| Crystal | Space group | experiment | Theory | Remark | Formation energy from the elements [eV atom⁻¹] |
|---|---|---|---|---|---|
| W4Se5Te3 | Pm | - | DFT (PBEsol) | doubtful: it includes the strain energy of another functional's geometry | -0.3 |
| H2NbSbO6 | R-3 | - | SevenNet-0 (machine-learned potential) | - | -1.4 |
| Ni3GaBi | P-6m2 | - | MACE-MPA-0 (machine-learned potential) | - | 0.0 |
| W2CoPt | Pmm2 | - | DFT (PBEsol) | - | -0.1 |
| WMoS3Se | P3m1 | - | rVV10 | - | -0.8 |
| SrCa3Zn2N4 | Amm2 | - | PBE+D3(BJ) | - | -0.7 |
| CeCrAsS | P4/nmm | - | PET-OMat-S (machine-learned potential) | - | -0.9 |
| Sn3ZnO4 | Pmm2 | - | MACE-MPA-0+D3(BJ) (machine-learned potential) | - | -1.4 |
| ordered NaCl0.75Br0.25 | P4/mmm | - | DFT (PBEsol) | - | -1.7 |
| ordered Zr0.25Hf0.75Si2 | Amm2 | - | DFT (PBEsol) | doubtful: it includes the strain energy of another functional's geometry | -0.7 |
| η2-AlCu | - | formation enthalpy = -9.5 kcal/mol, or -0.206 eV/atom (298 K) | DFT (PBEsol) | doubtful: it includes the strain energy of another functional's geometry | -0.2 |
| Zn2GeSiN4 | P21 | - | DFT (PBE) | doubtful: it includes the strain energy of another functional's geometry | -0.4 |
| Sc6Ni7Zn8Al8 | Fm-3m | - | DFT (PBE) | - | -0.5 |
| K2Ag2GeSe4 | Fddd | - | DFT (PBEsol) | doubtful: it includes the strain energy of another functional's geometry | -0.6 |
| Cs2AgSbCl6 | P4/mmm | - | DFT (PBEsol) | - | -1.3 |
| KNbF6 | P42/mcm | - | SevenNet-l3i5 (machine-learned potential) | - | -3.1 |